mBJ gives orthorhombic MgHgS2 [Pmc2_1] an effective mass of electrons of 0.29 m0.

LDA predicts that Be5S4Te [I-4m2] has an effective mass of electrons of 0.39 m0.

PBEsol predicts that tetragonal Na2CaMgAs2 [P-4m2] has an effective mass of electrons of 0.14 m0.

r²SCAN predicts that tetragonal Cu2ZnBr4 [P-42m] has an effective mass of electrons of 0.27 m0.